Formula & Symmetry & Method & Result \\
\hline
ScTiZn$_{6}$ & P$\bar{6}$m2, hexagonal & DFT (r2SCAN) & unscreened Drude plasma energy 3.81 eV; smallest principal Drude plasma energy ħω_p 3.73 eV; energy of the lowest plasmon mode 14.19 eV; quasi-static Q$_{LSPR}$ (−ε$_{1}$/ε$_{2}$) at 633 nm 0.07; percentage of solar radiation absorbed by an opaque slab 41 %; luminous transmittance T$_{lum}$ for a 10 nm thin film 30 % \\
Ba$_{2}$Au$_{4}$Zn$_{3}$Al & P$\bar{4}$m2, tetragonal & DFT (r2SCAN) & unscreened Drude plasma energy 3.99 eV; smallest principal Drude plasma energy ħω_p 3.28 eV; energy of the lowest plasmon mode 7.96 eV; quasi-static Q$_{LSPR}$ (−ε$_{1}$/ε$_{2}$) at 633 nm 0.63; percentage of solar radiation absorbed by an opaque slab 33 %; luminous transmittance T$_{lum}$ for a 10 nm thin film 25 % \\
Mg$_{4}$Ni$_{3}$Pd & R$\bar{3}$m, rhombohedral & DFT (r2SCAN) & unscreened Drude plasma energy 6.20 eV; smallest principal Drude plasma energy ħω_p 6.15 eV; energy of the lowest plasmon mode 14.19 eV; quasi-static Q$_{LSPR}$ (−ε$_{1}$/ε$_{2}$) at 633 nm 0.63; percentage of solar radiation absorbed by an opaque slab 33 %; luminous transmittance T$_{lum}$ for a 10 nm thin film 35 % \\
W$_{2}$Al & P$\bar{3}$m1, trigonal & DFT (r2SCAN) & unscreened Drude plasma energy 6.13 eV; smallest principal Drude plasma energy ħω_p 5.57 eV; energy of the lowest plasmon mode 22.33 eV; percentage of solar radiation absorbed by an opaque slab 45 %; luminous transmittance T$_{lum}$ for a 10 nm thin film 22 %; hyperbolic spectral bandwidth Δ(ħω) 0.00 eV \\
BaYPd8B2 & P6/mmm & DFT (r2SCAN) & unscreened Drude plasma energy 3.42 eV; smallest principal Drude plasma energy ħω_p 2.73 eV; energy of the lowest plasmon mode 5.66 eV; quasi-static Q$_{LSPR}$ (−ε$_{1}$/ε$_{2}$) at 633 nm 0.06; percentage of solar radiation absorbed by an opaque slab 42 %; luminous transmittance T$_{lum}$ for a 10 nm thin film 24 % \\
SrSnSi & C2/m & DFT (r2SCAN) & unscreened Drude plasma energy 1.54 eV; smallest principal Drude plasma energy ħω_p 1.03 eV; energy of the lowest plasmon mode 12.70 eV; percentage of solar radiation absorbed by an opaque slab 55 %; luminous transmittance T$_{lum}$ for a 10 nm thin film 19 %; hyperbolic spectral bandwidth Δ(ħω) 0.01 eV \\
Y$_{2}$MnGaC & P4/mmm, tetragonal & DFT (r2SCAN) & unscreened Drude plasma energy 3.35 eV; smallest principal Drude plasma energy ħω_p 2.89 eV; energy of the lowest plasmon mode 14.24 eV; percentage of solar radiation absorbed by an opaque slab 49 %; luminous transmittance T$_{lum}$ for a 10 nm thin film 25 %; hyperbolic spectral bandwidth Δ(ħω) 0.00 eV \\
Mg$_{2}$NiSn$_{2}$ & C2/m, monoclinic & DFT (r2SCAN) & unscreened Drude plasma energy 3.98 eV; smallest principal Drude plasma energy ħω_p 3.46 eV; energy of the lowest plasmon mode 13.82 eV; percentage of solar radiation absorbed by an opaque slab 42 %; luminous transmittance T$_{lum}$ for a 10 nm thin film 16 %; hyperbolic spectral bandwidth Δ(ħω) 0.00 eV \\
La$_{6}$Ag$_{5}$Ga & Immm, orthorhombic & DFT (r2SCAN) & unscreened Drude plasma energy 3.04 eV; smallest principal Drude plasma energy ħω_p 2.84 eV; energy of the lowest plasmon mode 11.11 eV; quasi-static Q$_{LSPR}$ (−ε$_{1}$/ε$_{2}$) at 633 nm 0.37; percentage of solar radiation absorbed by an opaque slab 41 %; luminous transmittance T$_{lum}$ for a 10 nm thin film 34 % \\
PdAu$_{4}$In & C2/m, monoclinic & DFT (r2SCAN) & unscreened Drude plasma energy 6.70 eV; smallest principal Drude plasma energy ħω_p 6.35 eV; quasi-static Q$_{LSPR}$ (−ε$_{1}$/ε$_{2}$) at 633 nm 0.82; percentage of solar radiation absorbed by an opaque slab 29 %; luminous transmittance T$_{lum}$ for a 10 nm thin film 34 %; hyperbolic spectral bandwidth Δ(ħω) 0.00 eV \\
YAuSi2 & Cmcm & DFT (r2SCAN) & unscreened Drude plasma energy 4.43 eV; smallest principal Drude plasma energy ħω_p 4.07 eV; energy of the lowest plasmon mode 15.03 eV; percentage of solar radiation absorbed by an opaque slab 41 %; luminous transmittance T$_{lum}$ for a 10 nm thin film 21 %; hyperbolic spectral bandwidth Δ(ħω) 0.00 eV \\
BiSc$_{6}$Se$_{2}$S$_{3}$ & C2/m, monoclinic & DFT (r2SCAN) & unscreened Drude plasma energy 3.12 eV; smallest principal Drude plasma energy ħω_p 2.27 eV; energy of the lowest plasmon mode 18.33 eV; quasi-static Q$_{LSPR}$ (−ε$_{1}$/ε$_{2}$) at 633 nm 0.06; percentage of solar radiation absorbed by an opaque slab 51 %; luminous transmittance T$_{lum}$ for a 10 nm thin film 46 % \\
V$_{3}$Mn$_{3}$Si$_{2}$ & R32, rhombohedral & DFT (r2SCAN) & unscreened Drude plasma energy 3.41 eV; smallest principal Drude plasma energy ħω_p 3.20 eV; energy of the lowest plasmon mode 20.73 eV; percentage of solar radiation absorbed by an opaque slab 41 %; luminous transmittance T$_{lum}$ for a 10 nm thin film 14 %; hyperbolic spectral bandwidth Δ(ħω) 0.00 eV \\
ZrPd$_{4}$Pt & Cmmm, orthorhombic & DFT (r2SCAN) & unscreened Drude plasma energy 4.29 eV; smallest principal Drude plasma energy ħω_p 3.90 eV; energy of the lowest plasmon mode 9.04 eV; percentage of solar radiation absorbed by an opaque slab 41 %; luminous transmittance T$_{lum}$ for a 10 nm thin film 15 %; hyperbolic spectral bandwidth Δ(ħω) 0.00 eV \\
MnNiRh$_{2}$ & P4/mmm, tetragonal & DFT (r2SCAN) & unscreened Drude plasma energy 4.67 eV; energy of the lowest plasmon mode 8.87 eV; quasi-static Q$_{LSPR}$ (−ε$_{1}$/ε$_{2}$) at 633 nm 0.53; percentage of solar radiation absorbed by an opaque slab 27 %; luminous transmittance T$_{lum}$ for a 10 nm thin film 16 %; average imaginary part of the interband relative permittivity (800–2500 nm) 78 \\
Ba2SbO2Se2 & I4/mmm & DFT (r2SCAN) & unscreened Drude plasma energy 2.16 eV; smallest principal Drude plasma energy ħω_p 0.39 eV; energy of the lowest plasmon mode 1.06 eV; interband absorption onset energy 2.02 eV; width Δ(ħω) of the transparency band above the plasmon 0.95 eV; percentage of solar radiation absorbed by an opaque slab 75 % \\
MgPt$_{7}$Ge$_{2}$Bi$_{2}$ & I4/mmm, tetragonal & DFT (r2SCAN) & unscreened Drude plasma energy 4.67 eV; smallest principal Drude plasma energy ħω_p 3.10 eV; energy of the lowest plasmon mode 14.21 eV; quasi-static Q$_{LSPR}$ (−ε$_{1}$/ε$_{2}$) at 633 nm 0.31; percentage of solar radiation absorbed by an opaque slab 32 %; luminous transmittance T$_{lum}$ for a 10 nm thin film 20 % \\
Ta$_{2}$Ni$_{5}$ & Ibam, orthorhombic & DFT (r2SCAN) & unscreened Drude plasma energy 2.65 eV; smallest principal Drude plasma energy ħω_p 2.24 eV; energy of the lowest plasmon mode 17.16 eV; percentage of solar radiation absorbed by an opaque slab 39 %; luminous transmittance T$_{lum}$ for a 10 nm thin film 14 %; hyperbolic spectral bandwidth Δ(ħω) 0.00 eV \\
Nb$_{3}$FeB$_{7}$ & Cmcm, orthorhombic & DFT (r2SCAN) & unscreened Drude plasma energy 3.45 eV; smallest principal Drude plasma energy ħω_p 3.12 eV; energy of the lowest plasmon mode 23.63 eV; quasi-static Q$_{LSPR}$ (−ε$_{1}$/ε$_{2}$) at 633 nm 0.30; percentage of solar radiation absorbed by an opaque slab 36 %; luminous transmittance T$_{lum}$ for a 10 nm thin film 21 % \\
ScTiCu4Al2 & P4/mmm & DFT (r2SCAN) & unscreened Drude plasma energy 4.33 eV; energy of the lowest plasmon mode 14.95 eV; quasi-static Q$_{LSPR}$ (−ε$_{1}$/ε$_{2}$) at 633 nm 0.04; percentage of solar radiation absorbed by an opaque slab 49 %; luminous transmittance T$_{lum}$ for a 10 nm thin film 39 %; hyperbolic spectral bandwidth Δ(ħω) 0.00 eV \\
CaCo$_{2}$CP & Cmcm, orthorhombic & DFT (r2SCAN) & unscreened Drude plasma energy 3.55 eV; smallest principal Drude plasma energy ħω_p 2.82 eV; energy of the lowest plasmon mode 7.79 eV; percentage of solar radiation absorbed by an opaque slab 49 %; luminous transmittance T$_{lum}$ for a 10 nm thin film 23 %; hyperbolic spectral bandwidth Δ(ħω) 0.00 eV \\
La3Ag2Ga9 & Immm & DFT (r2SCAN) & unscreened Drude plasma energy 3.50 eV; smallest principal Drude plasma energy ħω_p 3.07 eV; energy of the lowest plasmon mode 13.42 eV; quasi-static Q$_{LSPR}$ (−ε$_{1}$/ε$_{2}$) at 633 nm 0.01; percentage of solar radiation absorbed by an opaque slab 38 %; luminous transmittance T$_{lum}$ for a 10 nm thin film 16 % \\
Sc4SnSiC2 & P-6m2 & DFT (r2SCAN) & unscreened Drude plasma energy 4.79 eV; smallest principal Drude plasma energy ħω_p 0.50 eV; energy of the lowest plasmon mode 14.19 eV; interband absorption onset energy 0.55 eV; quasi-static Q$_{LSPR}$ (−ε$_{1}$/ε$_{2}$) at 633 nm 0.06; percentage of solar radiation absorbed by an opaque slab 47 % \\
Y6Ge2As3Se & C2/m & DFT (r2SCAN) & unscreened Drude plasma energy 2.53 eV; smallest principal Drude plasma energy ħω_p 1.99 eV; energy of the lowest plasmon mode 16.00 eV; percentage of solar radiation absorbed by an opaque slab 61 %; luminous transmittance T$_{lum}$ for a 10 nm thin film 48 %; hyperbolic spectral bandwidth Δ(ħω) 0.00 eV \\